Computed values

Q: What does r2SCAN+rVV10 give for the (11-20) surface of Ca3TeO6 (R-3, no. 148) (remark: from the mean of two faces 0.8 eV apart; about 1.5 eV less on a face of like energy)?
A: The IE (semilocal DFT) is 5.60 eV and the electron affinity (semilocal DFT) is 1.71 eV.

Measurements on BaIrO3 (9R, C2/m) find a density of 8.84 g/cm³ (crystallographic density).
Q: What does r2SCAN give for monoclinic BaIrO3 (C2/m, no. 12)?
A: The density ρ is 8.94 g cm⁻³, the formation energy with respect to competing phases is 11 meV per atom, the energy of cohesion is 5.35 eV per atom and the N(EF) is 0.31 per eV per atom.

Q: What does r2SCAN give for V6Cd3C4 (P-31m, no. 162)?
A: The density ρ is 7.07 g cm⁻³, the formation energy with respect to competing phases is 28 meV per atom, the energy of cohesion is 5.18 eV per atom and the N(EF) is 0.46 per eV per atom.

Task: estimate the r2SCAN result for ordered In0.5Ga0.25Al0.25As (P222_1, no. 17).
Answer: density ρ 5.11 g cm⁻³, formation energy with respect to competing phases 6 meV per atom and energy of cohesion 3.30 eV per atom

Q: What does r2SCAN give for V9W3Au6C8 (P31m, no. 157)?
A: The volume per atom is 12.2 Å³/atom.

Task: estimate the r2SCAN+rVV10 result for Cs2ScCuP2 (P-4m2).
Answer: density ρ 4.47 g cm⁻³, formation energy with respect to competing phases 45 meV per atom and energy of cohesion 3.64 eV per atom

Q: What does r2SCAN give for RbSr3Ge2Ta2O12 (Pn-3m)?
A: The ΔEf is -2.69 eV per atom.

Q: What does r2SCAN give for Fe4Ir3Al (P2_1/m, no. 11)?
A: The B0 is 230 GPa.

Task: estimate the r2SCAN result for Ti2Ta2C3 (C2/m, no. 12).
Answer: density ρ 9.69 g cm⁻³, formation energy with respect to competing phases 21 meV per atom and N(EF) 0.29 per eV per atom

Q: What does HSE06 give for Na3InSb2 (Ibam, no. 72)?
A: The calculated minimum direct band gap is 0.87 eV and the calculated electronic band gap Eg with SOC included is 0.42 eV.

Q: What does r2SCAN give for Lu2Sc3O7 (Cm)?
A: The volume per atom is 11.6 Å³/atom.

Task: estimate the r2SCAN result for Sc3Cu2Ga (F-43m).
Answer: net spin moment 0.00 Bohr magnetons per atom

In the lab, CaCl2 (Pnnm) shows a band gap of 10.5 eV (single crystal, XPS and quantum yield).
Q: What does HSE06 give for CaCl2 (Pa-3, no. 205)?
A: The calculated Eg is 6.89 eV.

Q: What does r2SCAN give for Zn2Al3Sb3Te2 (C2)?
A: The calculated Eg is 1.81 eV.

Q: What does r2SCAN+rVV10, against HSE06's band edges give for N on O's site in CO2 (Cmce)?
A: The min(ET − EV, EC − ET) for the deepest defect level is 3.92 eV, the defect donor level below the conduction band edge is 8.20 eV, the EA − EV is 4.52 eV, the classical carrier capture barrier ΔEb is 7.22 eV and the acceptor PL peak energy is 3.98 eV.

Experiment gives GeO2 (P3121) a density of 4.25 g/cm³ (hexagonal, 298 K) and a cohesive energy of 4.9094 eV per atom (hexagonal, 0 K).
Task: estimate the r2SCAN result for alpha-quartz GeO2 (P3_121, no. 152).
Answer: density ρ 4.25 g cm⁻³, formation energy with respect to competing phases 58 meV per atom and energy of cohesion 4.95 eV per atom

Q: What does r2SCAN+U give for CuFe5O9 (P-1, no. 2) (element: O)?
A: The E_f(V_O) at the surface is 0.98 eV.

Q: What does r2SCAN give for Ba8Pd8O23 (P-1, no. 2)?
A: The rigidity modulus is 36 GPa and the Young's modulus E is 92 GPa.

Q: What does PBEsol give for Na2Ti9N12 (C2/m, no. 12)?
A: The density ρ is 4.36 g cm⁻³, the formation energy with respect to competing phases is 54 meV per atom and the N(EF) is 0.25 per eV per atom.

Task: estimate the r2SCAN+U result for a neutral O monovacancy in NiAl2O4 (P1, no. 1).
Answer: total magnetic moment change ΔM upon vacancy formation 0.00 Bohr magnetons

Q: What does r2SCAN+rVV10 give for Cs3RbPtTe (P2_1/m, no. 11)?
A: The volume per atom is 42.7 Å³/atom.

Task: estimate the RPBE result for Sr3Y8CuF32 (Cm, no. 8) (compare: mixture).
Answer: RPBE equilibrium volume 14.97 Å³/atom, energy of formation E_f at the RPBE level -3.747 eV per atom and largest magnetic moment on any atom in GGA-RPBE 0.69 Bohr magnetons

Q: What does r2SCAN give for NdCuS2 (P2_1/c, no. 14)?
A: The rigidity modulus is 42 GPa and the Young's modulus E is 108 GPa.

Task: estimate the RPBE result for the (010) surface of YTh2GeSi4 (Amm2).
Answer: DFT-RPBE adsorption energy Ead of molecularly adsorbed N2 -0.27 eV

Task: estimate the r2SCAN result for Cu3Sc2AlO6 (P-3m1).
Answer: density ρ 4.74 g cm⁻³, formation energy with respect to competing phases 75 meV per atom and energy of cohesion 5.79 eV per atom

Q: What does evGW0 from r2SCAN give for InGeAsO6 (P312)?
A: The evGW0 direct band gap is 4.95 eV.

Task: estimate the r2SCAN result for Cu4Ge (I4/m).
Answer: volume per atom 12.1 Å³/atom

Q: What does r2SCAN+rVV10 give for Pb2Ta2O7 (C2/c, no. 15)?
A: The volume per atom is 14.2 Å³/atom.

Task: estimate the r2SCAN result for Li7Ru6O18 (C2/m, no. 12).
Answer: ΔEf -1.51 eV per atom

Task: estimate the the study of a defect (r2SCAN, against HSE06's band edges) result for interstitial Li in NdAlO3 (I4/mcm).
Answer: mid-gap defect formation energy in the most favourable chemical-potential limit 1.28 eV and formation energy of interstitial Li at mid-gap, referenced to elemental Li 1.02 eV

Task: estimate the r2SCAN result for YMg2B2N4Br (P-3m1, no. 164).
Answer: ΔEf -1.37 eV per atom

Task: estimate the r2SCAN result for Si34B2C35O (Pmm2, no. 25).
Answer: ΔEf -0.32 eV per atom